Computed values

With HSE06, we obtain for the Al3Ga2P3Sb2 (010) surface in #44 (t_film = 10.1 Å) an E_vac − E_VBM of 5.11 eV.
Calculations on the (001) surface of Au2Ga5 in C2/c (4.9 Å film) with r2SCAN yield a surface formation energy of 0.55 J/m².
Calculations on Ni3Ir3GeSi5 in #25 with r2SCAN yield a reflectance R at λ = 589 nm of 47.20 %, a 589 nm refractive index of 3.361, an imaginary part of the refractive index at 589 nm of 2.538, a 193 nm refractive index of 2.231 and an imaginary part of the refractive index at 193 nm of 2.361.
With MACE-MPA-0 (machine-learned potential), we obtain for a Ni substitutional on Fe (NiFe) in iron cobalt aluminum carbide (FeCo2AlC) in #10 (1/6 substitution) a substitutional energy of 0.09 eV.
Calculations on intermetallic HfTiFeIr in #216 with OFR2 yield a N(E) within ~0.2 eV of EF of 0.521 states/eV per atom, a Fermi velocity averaged over the Fermi surface of 3.876 10⁵ m/s, a spin polarization near the Fermi level of 51.65 % and a highest spin magnetic moment among all atomic sites of 1.492 μB.
Calculations on Ag5AuO4 in C2/m with PBEsol yield a computed bandgap energy of 0.00 eV.
With RS-DDH, we obtain for beta-CaB2H8 in #84 a computed largest gap near EF of 7.951 eV and a computed energy gap between occupied and unoccupied states of 7.951 eV.
Calculations on the FeSeO4 (100) surface in #31 (t_film = 11.9 Å) with r2SCAN (remark: not the ground state) yield an electron affinity (EA) of 4.82 eV.
With HSE06, we obtain for S substituting for O in Li2O in P42/mnm (1 in 8) a cell parameter a of 4.398 Å, a c lattice constant of 3.163 Å, a mean dopant–neighbour distance over the 6 closest atoms of 2.219 Å and a volume change per atom of 9.845 %.
With r2SCAN+rVV10, we obtain for a neutral C interstitial in TiNi2Si2 in I4/mmm (25-atom cell) a N(E) within ~0.4 eV of EF of 0.563 states/eV per atom.
With HSE06, we obtain for Ca substituting for Pd in PdAl2 in Fm-3m (12.5% Ca) a N(E) within ~0.4 eV of EF of 0.271 states/eV per atom.
With r2SCAN, we obtain for a neutral vacancy on the In sublattice (VIn) (site 4 of 5) in ordered In0.625Al0.375Sb in #8 (48-atom supercell) a mean outward relaxation of the nearest neighbours around the defect of -0.428 Å and a largest displacement of a host atom of 0.442 Å.
Calculations on the (110) surface of SrGeF6 in Fm-3m (5.9 Å film) with r2SCAN+SOC yield an E_vac − E_VBM of 8.88 eV.
With LDA, we obtain for an As substitutional on S (AsS) in ordered Mg0.25Zn0.75S in #215 (1/16 substitution) (remark: doubtful: it includes the strain energy of another functional's geometry) a substitutional energy of 3.38 eV.
Calculations on the ordered LaIn0.5Ga0.5 (110) surface in #225 (t_film = 10.8 Å) with HSE06 (remark: doubtful: it includes the strain energy of another functional's geometry) yield a surface formation energy of 0.86 J/m².
Calculations on a (110)-oriented slab of intermetallic TiPd2Sn (thickness t ≈ 9 Å) with r2SCAN yield a work function φ of 4.42 eV.